GaHg2NaS4 (P1)
functional: BEEF-vdW
hole conductivity effective mass (directional harmonic mean): 0.451 mₑ